Calculated properties

LAK run on RbIBr₆ (P1̄, triclinic) (remark: doubtful: it includes the strain energy of another functional's geometry) finished: enthalpy of formation = -0.8 eV per atom